First-principles data

## low-density a-InGaZnO4 model with ρ = 5.53 g·cm⁻³, In atom (with a share of the trapped electrons; neighbours O at 2.13, 2.18, 2.24 and 2.26 Å; nearest metal In at 2.81 Å; 3.74 Å from the defect) at interstitial H (charge -1; as a hydroxyl; nearest metals Zn at 2.3 Å, In at 2.5 Å, In at 2.6 Å, In at 3.0 Å and Ga at 3.5 Å)
LAK ΔSCF on r2SCAN geometries results
remark: not checked against measurements; a learned potential made the glass; metals trap two of the electrons, and in HSE06 such forms are almost never as stable as charge +1; includes a lasting rearrangement of the glass; without the cell's charged background, about 0.2 eV higher per unit of positive charge
In 3d core-level binding energy shift relative to the In average in the defect-free film: -0.41 eV